Simulation summary

* subsurface interstitial F under the Si/Ti-terminated Ti5Si3(0001) surface, 2.1 F atoms/nm², most stable site up to 2.15 Å deep: r2SCAN+rVV10 on rescaled rev-vdW-DF2 geometries (remark: the same calculation in rev-vdW-DF2 missed its lab check on pure metals; the slab may have a lower magnetic state; not fully relaxed; reference state: not fully relaxed) energy relative to F on the surface 1.45 eV
* subsurface interstitial F under the Si-terminated C49-TiSi2(021) surface, axes a < c < b, the most weakly bound atom of an adsorbed layer of 9.8 F atoms/nm² (8 per cell), with the others left on the surface, most stable site up to 2.37 Å deep: BEEF-vdW on rescaled rev-vdW-DF2 geometries (remark: the same calculation in rev-vdW-DF2 missed its lab check on pure metals; the real surface would probably be partly covered by its own adatoms; a host atom moved far off its site; metastable, as a structure with a displaced host atom lies lower) energy relative to F on the surface 3.31 eV